Computed values

compound	space group	case	theory	remark	isotropic ¹⁷⁷Hf hyperfine coupling a [MHz]	axial ¹⁷⁷Hf hyperfine coupling b (A∥ = a + 2b) [MHz]
HfO2	Pca21	vacancy of Hf, charge -3, spin 1/2, about C1 symmetry, nucleus: Hf with 7 O at 2.02 to 2.24 Å, 2.11 Å from the atom with the most spin	PBEsol on HSE06 geometries	this charge is never the stable one; the electron may be partly the host's own; the isotropic part lacks core polarization	-16.7	1.43